Calculated properties

revPBE run on Y3In3AlGaN8 [Cm] (remark: doubtful: it includes the strain energy of another functional's geometry) finished: mixing energy relative to Y3In3Al2N8 and Y3In3Ga2N8 in the Cm structure = -2.041 meV/atom